First-principles data

Task: estimate the derived from AMSET without the carriers' screening of phonons (r2SCAN's bands fitted to HSE06's, with spin-orbit coupling), and from the phonons' Boltzmann equation (r2SCAN) result for CdCa3O4 in Pmmn, orthorhombic.
Answer: peak p-type ZT at 900 K with the lattice thermal conductivity scaled from 300 K 0.117

Q: What does derived from AMSET without the carriers' screening of phonons (r2SCAN's bands fitted to HSE06's, with spin-orbit coupling), and from the phonons' Boltzmann equation (r2SCAN) give for Tl2Cu2HfS4 in C2/m?
A: The peak p-type ZT at 900 K with the lattice thermal conductivity scaled from 300 K is 0.95.

Task: estimate the derived from AMSET without the carriers' screening of phonons (r2SCAN's bands fitted to HSE06's, with spin-orbit coupling), and from the phonons' Boltzmann equation (r2SCAN+rVV10) result for SnPb2SrTe4 in R-3m, rhombohedral (temperature: 300).
Answer: peak p-type ZT at 900 K with the lattice thermal conductivity scaled from 300 K 0.452

Task: estimate the derived from AMSET without the carriers' screening of phonons (r2SCAN's bands fitted to HSE06's, with spin-orbit coupling), and from the phonons' Boltzmann equation (r2SCAN) result for InZn2AgS4 in I-4, tetragonal (temperature: 900, bands: hse06, carriers: holes, doping: 19).
Answer: peak p-type ZT at 900 K with the lattice thermal conductivity scaled from 300 K 0.903

Task: estimate the derived from AMSET without the carriers' screening of phonons (r2SCAN's bands fitted to HSE06's, with spin-orbit coupling), and from the phonons' Boltzmann equation (r2SCAN+rVV10) result for PbTeO3 (lead tellurite) in P41, tetragonal.
Answer: peak p-type ZT at 900 K with the lattice thermal conductivity scaled from 300 K 0.407

Task: estimate the derived from AMSET without the carriers' screening of phonons (r2SCAN's bands fitted to HSE06's, with spin-orbit coupling), and from the phonons' Boltzmann equation (r2SCAN+rVV10) result for BeNaAs in P63/mmc, hexagonal.
Answer: peak p-type ZT at 900 K with the lattice thermal conductivity scaled from 300 K 0.484

Task: estimate the derived from AMSET without the carriers' screening of phonons (r2SCAN's bands fitted to HSE06's, with spin-orbit coupling), and from the phonons' Boltzmann equation (r2SCAN+rVV10) result for Ga2TeS2 in I41md, tetragonal.
Answer: peak p-type ZT at 900 K with the lattice thermal conductivity scaled from 300 K 0.223

Q: What does derived from AMSET without the carriers' screening of phonons (r2SCAN's bands fitted to HSE06's, with spin-orbit coupling), and from the phonons' Boltzmann equation (r2SCAN+rVV10) give for BiSe2 (bismuth diselenide) in C2/m, monoclinic?
A: The peak p-type ZT at 900 K with the lattice thermal conductivity scaled from 300 K is 1.569.

Q: What does derived from AMSET without the carriers' screening of phonons (r2SCAN's bands fitted to HSE06's, with spin-orbit coupling), and from the phonons' Boltzmann equation (r2SCAN) give for BaP8 in P-1?
A: The peak p-type ZT at 900 K with the lattice thermal conductivity scaled from 300 K is 0.641.

Q: What does derived from AMSET without the carriers' screening of phonons (r2SCAN's bands fitted to HSE06's, with spin-orbit coupling), and from the phonons' Boltzmann equation (r2SCAN+rVV10) give for ordered Cd0.75Zn0.25Se in P-43m, cubic?
A: The peak p-type ZT at 900 K with the lattice thermal conductivity scaled from 300 K is 0.63.

Task: estimate the derived from AMSET without the carriers' screening of phonons (r2SCAN's bands fitted to HSE06's, with spin-orbit coupling), and from the phonons' Boltzmann equation (r2SCAN) result for ZnBeO2 in I-42d.
Answer: peak p-type ZT at 900 K with the lattice thermal conductivity scaled from 300 K 0.064

Q: What does derived from AMSET without the carriers' screening of phonons (r2SCAN's bands fitted to HSE06's, with spin-orbit coupling), and from the phonons' Boltzmann equation (r2SCAN+rVV10) give for CdMg2TeSe2 in Cmc21, orthorhombic?
A: The peak p-type ZT at 900 K with the lattice thermal conductivity scaled from 300 K is 0.241.

Task: estimate the derived from AMSET without the carriers' screening of phonons (r2SCAN's bands fitted to HSE06's, with spin-orbit coupling), and from the phonons' Boltzmann equation (r2SCAN+rVV10) result for GeSiO3 in R-3, rhombohedral.
Answer: peak p-type ZT at 900 K with the lattice thermal conductivity scaled from 300 K 0.0125

Q: What does derived from AMSET without the carriers' screening of phonons (r2SCAN's bands fitted to HSE06's, with spin-orbit coupling), and from the phonons' Boltzmann equation (r2SCAN+rVV10) give for ordered Mg0.2Cd0.8S in I-4, tetragonal?
A: The peak p-type ZT at 900 K with the lattice thermal conductivity scaled from 300 K is 0.54.

Task: estimate the derived from AMSET without the carriers' screening of phonons (r2SCAN's bands fitted to HSE06's, with spin-orbit coupling), and from the phonons' Boltzmann equation (r2SCAN) result for PbCaSr in Pnma, orthorhombic.
Answer: peak p-type ZT at 900 K with the lattice thermal conductivity scaled from 300 K 0.64

Task: estimate the derived from AMSET without the carriers' screening of phonons (r2SCAN's bands fitted to HSE06's, with spin-orbit coupling), and from the phonons' Boltzmann equation (r2SCAN+rVV10) result for ordered Mg0.75Zn0.25Te in P-43m, cubic.
Answer: peak p-type ZT at 900 K with the lattice thermal conductivity scaled from 300 K 0.303

Task: estimate the derived from AMSET without the carriers' screening of phonons (r2SCAN's bands fitted to HSE06's, with spin-orbit coupling), and from the phonons' Boltzmann equation (r2SCAN) result for SnGe2O6 in P42/mnm, tetragonal (temperature: 300).
Answer: peak p-type ZT at 900 K with the lattice thermal conductivity scaled from 300 K 0.0212